First-principles data

PBEsol gives ordered Zr0.5Ti0.5Ge [Amm2, No. 38] a mean density of states in a window of roughly ±0.2 eV centred on EF of 0.466 states/eV per atom and a mean magnitude of the group velocity on the Fermi surface of 3.671 10⁵ m/s.